{"compound": "orthorhombic Nb2CuSi2", "space_group": "Immm", "method": "DFT-r2SCAN", "lowest principal resistivity ρ_min at 300 K (phonon scattering only) [uOhm cm]": 20.23}
{"compound": "rhombohedral Sc3Se2S2", "space_group": "R-3m", "system": "spin-orbit: if heavy", "method": "DFT-r2SCAN", "lowest principal resistivity ρ_min at 300 K (phonon scattering only) [uOhm cm]": 66.75, "resistivity anisotropy ρ_max/ρ_min": 19.77, "phonon-limited resistivity at 77 K from the Ziman formula (r2SCAN, including any spin-orbit correction) [uOhm cm]": 13.32, "temperature coefficient of the phonon-limited resistivity at 300 K (r2SCAN, with any spin-orbit correction) [% per K]": 0.371, "Drude relaxation time at 300 K (r2SCAN, with any spin-orbit correction) [fs]": 7.8, "r2SCAN plasma energy including any spin-orbit correction [eV]": 2.53}
{"compound": "Y3Se2S2", "space_group": "C2/m", "method": "DFT-PBEsol", "lowest principal resistivity ρ_min at 300 K (phonon scattering only) [uOhm cm]": 25.31, "resistivity anisotropy ρ_max/ρ_min": 1.86, "phonon-limited electrical resistivity at 77 K from the Ziman formula [uOhm cm]": 5.15, "temperature coefficient of the phonon-limited resistivity at 300 K [% per K]": 0.367, "electron mean free time in the Drude model at 300 K [fs]": 13.1, "PBEsol plasma energy [eV]": 3.31}
{"compound": "orthorhombic ScZrGe4", "space_group": "Amm2", "method": "DFT-r2SCAN", "lowest principal resistivity ρ_min at 300 K (phonon scattering only) [uOhm cm]": 15.01}
{"compound": "orthorhombic thorium digermanide (ThGe2)", "space_group": "Cmmm", "method": "DFT-PBEsol", "lowest principal resistivity ρ_min at 300 K (phonon scattering only) [uOhm cm]": 27.26, "resistivity anisotropy ρ_max/ρ_min": 2.72, "phonon-limited electrical resistivity at 77 K from the Ziman formula [uOhm cm]": 7.81, "temperature coefficient of the phonon-limited resistivity at 300 K [% per K]": 0.348, "electron mean free time in the Drude model at 300 K [fs]": 10.7, "PBEsol plasma energy [eV]": 3.40}
{"compound": "orthorhombic RhPdSn", "space_group": "Pnma", "method": "DFT-r2SCAN", "lowest principal resistivity ρ_min at 300 K (phonon scattering only) [uOhm cm]": 22.37}
{"compound": "Zr2CS MAX phase", "space_group": "P63/mmc", "method": "DFT-r2SCAN", "lowest principal resistivity ρ_min at 300 K (phonon scattering only) [uOhm cm]": 13.27}
{"compound": "tetragonal La7Ni16", "space_group": "I-42m", "method": "DFT-r2SCAN", "lowest principal resistivity ρ_min at 300 K (phonon scattering only) [uOhm cm]": 161.65}
{"compound": "rhombohedral ordered Hf0.25Zr0.75N", "space_group": "R-3m", "method": "DFT-PBEsol", "lowest principal resistivity ρ_min at 300 K (phonon scattering only) [uOhm cm]": 11.87, "resistivity anisotropy ρ_max/ρ_min": 1.11, "phonon-limited electrical resistivity at 77 K from the Ziman formula [uOhm cm]": 1.13, "temperature coefficient of the phonon-limited resistivity at 300 K [% per K]": 0.433, "electron mean free time in the Drude model at 300 K [fs]": 5.8, "PBEsol plasma energy [eV]": 8.28}
{"compound": "trigonal NbMoGaC", "space_group": "P-3m1", "method": "DFT-PBEsol", "lowest principal resistivity ρ_min at 300 K (phonon scattering only) [uOhm cm]": 20.78, "resistivity anisotropy ρ_max/ρ_min": 8.62, "phonon-limited electrical resistivity at 77 K from the Ziman formula [uOhm cm]": 3.55, "temperature coefficient of the phonon-limited resistivity at 300 K [% per K]": 0.405, "electron mean free time in the Drude model at 300 K [fs]": 8.5, "PBEsol plasma energy [eV]": 4.42}
{"compound": "orthorhombic Y3Cu4Si4", "space_group": "Immm", "method": "DFT-r2SCAN", "lowest principal resistivity ρ_min at 300 K (phonon scattering only) [uOhm cm]": 13.13}
{"compound": "tetragonal ScNi4As2", "space_group": "P42/mnm", "method": "DFT-r2SCAN", "lowest principal resistivity ρ_min at 300 K (phonon scattering only) [uOhm cm]": 21.65}